formula & case & method & remark & result \\
\hline
•Si≡C_3 centre near the polar-face 4H-SiC/SiO2 interface & 0.8 Å into the 4H-SiC from interface 1, the Si face, (0001), of 4H-SiC against SiO2, total charge +1, reaction: Si-H → H in one of that atom's back bonds & DFT-r2SCAN & one path at one site in one model; an end point may not be fully relaxed; the path dips below its start; only H's modes are counted; the same calculation in HSE06 missed its lab check & zero-point vibrational energy (ZPVE) correction to the forward barrier height, with H -0.084 eV; change in forward barrier height due to zero-point energy, deuterated -0.060 eV; ΔE_ZPE,rev (H) -0.090 eV; ZPE correction to the reverse activation energy (D) -0.064 eV; reaction-energy shift from zero-point motion for ¹H 0.006 eV; zero-point vibrational energy (ZPVE) correction to the energy of reaction, deuterium case 0.004 eV \\
O(Hf)2 dangling-bond defect near the a-HfO2/ML-MoS2 interface & 1.4 Å into the amorphous HfO2 from interface 2, total charge 0, reaction: O-H + H′2 → O-H′ + HH′ & r2SCAN+rVV10 & one path at one site in one model; only H's modes are counted; not checked against measurements & zero-point vibrational energy (ZPVE) correction to the forward barrier height, with H -0.065 eV; change in forward barrier height due to zero-point energy, deuterated -0.046 eV; ΔE_ZPE,rev (H) -0.056 eV; ZPE correction to the reverse activation energy (D) -0.039 eV; reaction-energy shift from zero-point motion for ¹H -0.010 eV; zero-point vibrational energy (ZPVE) correction to the energy of reaction, deuterium case -0.007 eV \\
vacant O site near the junction of SiO2 with the (001) surface of Si & 0.0 Å into the Si from interface 1, total charge 0, reaction: among the atoms of Si-Si + HCl, a step that breaks Si-Si and Cl-H and forms Si-H, Si-H and Si-Cl & DFT-r2SCAN & one path at one site in one model; a more direct path may be much lower; only H's modes are counted; not checked against measurements & zero-point vibrational energy (ZPVE) correction to the forward barrier height, with H -0.081 eV; change in forward barrier height due to zero-point energy, deuterated -0.058 eV; ΔE_ZPE,rev (H) -0.080 eV; ZPE correction to the reverse activation energy (D) -0.057 eV; reaction-energy shift from zero-point motion for ¹H -0.001 eV; zero-point vibrational energy (ZPVE) correction to the energy of reaction, deuterium case -0.001 eV \\
*Mo(CH2CHCHCH2)3 → *Mo(CH2CHCHCH2)2(CH2CHCCH2) + *H over Mo(110) & - & rev-vdW-DF2 & the barrier may be far too high, as the path may not begin at the reactant's lowest pose & ZPE correction to Ea,fwd -0.18 eV \\
Ga dangling bond with two As and one O back-bond near the Al2O3/cation-terminated In0.5Ga0.5As(001) interface & 0.5 Å into the In0.5Ga0.5As from interface 1, the upper cation-terminated (001) face of In0.5Ga0.5As against Al2O3, total charge 0, reaction: among the atoms of Ga• + HCl, a step that breaks As-In, In-O, O-Al and Cl-H and forms In-O, In-Cl, Ga-H and Al-O & DFT-r2SCAN & one path at one site in one model; a more direct path may be much lower; an end point may not be fully relaxed; the reactants have a lower arrangement; only H's modes are counted; not checked against measurements & zero-point vibrational energy (ZPVE) correction to the forward barrier height, with H -0.075 eV; change in forward barrier height due to zero-point energy, deuterated -0.053 eV; ΔE_ZPE,rev (H) -0.106 eV; ZPE correction to the reverse activation energy (D) -0.075 eV; reaction-energy shift from zero-point motion for ¹H 0.031 eV; zero-point vibrational energy (ZPVE) correction to the energy of reaction, deuterium case 0.022 eV \\
V_O near the SiO2/GaN interface on the polar faces of GaN & 1.1 Å into the amorphous SiO2 from interface 2, the N face, (000-1), of GaN against SiO2, total charge 0, reaction: Si-Si + a free H atom → Si• + H-Si, or a bridge of H & DFT-r2SCAN & one path at one site in one model; only H's modes are counted, with one too many at the saddle; not checked against measurements & zero-point vibrational energy (ZPVE) correction to the forward barrier height, with H 0.131 eV; change in forward barrier height due to zero-point energy, deuterated 0.093 eV; ΔE_ZPE,rev (H) -0.099 eV; ZPE correction to the reverse activation energy (D) -0.070 eV; reaction-energy shift from zero-point motion for ¹H 0.231 eV; zero-point vibrational energy (ZPVE) correction to the energy of reaction, deuterium case 0.163 eV \\